r2SCAN meta-GGA run on SrNi2SnSb [P4/nmm] finished: formation enthalpy = -0.5 eV/atom
r2SCAN+rVV10 shifted to the HSE06 gap run on Cs2LaCeS4 [P2/m] finished: RI (λ = 589 nm, ⊥ ab plane) = 2.00, n_b(589 nm) = 2.07, n (E ∥ a, λ = 589 nm) = 2.07